Computed values

According to r2SCAN+rVV10, C13H9BCl3N in P-1 has a m*_DOS (electrons) of 3.3 mₑ, a N_C (300 K) of 1.5e+20 cm⁻³, an E_CB2 − E_CB1 of 0.14 eV, a hole mass of 18 mₑ, an effective hole mass for density of states calculations of 11 mₑ and a 300 K effective density of valence-band states N_V of 9.7e+20 cm⁻³. At the r²SCAN level, K4Pa3NpO12 in Im-3m shows a m*_DOS (electrons) of 28 mₑ, a N_C (300 K) of 3.8e+21 cm⁻³, an energy offset of the next same-spin conduction band of 0.00 eV, an effective hole mass for density of states calculations of 17 mₑ, a 300 K effective density of valence-band states N_V of 1.8e+21 cm⁻³ and an E(VB) − E(VB−1) in the spin channel of the valence-band maximum of 0.49 eV. At the r²SCAN level, Cs2SF6 in P-3m1 shows a m*_DOS (electrons) of 1.7 mₑ, a N_C (300 K) of 5.5e+19 cm⁻³, an E_CB2 − E_CB1 of 0.53 eV, a hole mass of 14 mₑ, an effective hole mass for density of states calculations of 21 mₑ and a 300 K effective density of valence-band states N_V of 2.4e+21 cm⁻³. According to r2SCAN+rVV10, NaZnInCl4 in P21/m has a m*_DOS (electrons) of 2.4 mₑ, a N_C (300 K) of 9.1e+19 cm⁻³, an E_CB2 − E_CB1 of 0.00 eV, a hole mass of 1.2 mₑ, an effective hole mass for density of states calculations of 2.2 mₑ and a 300 K effective density of valence-band states N_V of 8.3e+19 cm⁻³. At the r2SCAN+rVV10 level, C10H11N3O3 in Cc shows a m*_DOS (electrons) of 5.7 mₑ, a N_C (300 K) of 3.5e+20 cm⁻³, an E_CB2 − E_CB1 of 0.00 eV, a hole mass of 2.5 mₑ, an effective hole mass for density of states calculations of 6.3 mₑ and a 300 K effective density of valence-band states N_V of 4e+20 cm⁻³. According to r2SCAN+U+rVV10, KTi2Cl7 in P21/m has a m*_DOS (electrons) of 11 mₑ, a N_C (300 K) of 9.5e+20 cm⁻³, an energy offset of the next same-spin conduction band of 0.15 eV, an effective hole mass for density of states calculations of 27 mₑ, a 300 K effective density of valence-band states N_V of 3.6e+21 cm⁻³ and an E(VB) − E(VB−1) in the spin channel of the valence-band maximum of 0.00 eV. According to r²SCAN, BaPbO2 in P21/c has a m*_DOS (electrons) of 1.0 mₑ, a N_C (300 K) of 2.6e+19 cm⁻³, an E_CB2 − E_CB1 of 0.50 eV, a hole mass of 0.77 mₑ, an effective hole mass for density of states calculations of 1.8 mₑ and a 300 K effective density of valence-band states N_V of 6e+19 cm⁻³. At the r2SCAN+rVV10 level, NdYCl3 in C2/m shows a m*_DOS (electrons) of 4.4 mₑ, a N_C (300 K) of 2.3e+20 cm⁻³, an E_CB2 − E_CB1 of 0.05 eV, a hole mass of 2.3 mₑ, an effective hole mass for density of states calculations of 5.4 mₑ and a 300 K effective density of valence-band states N_V of 3.1e+20 cm⁻³.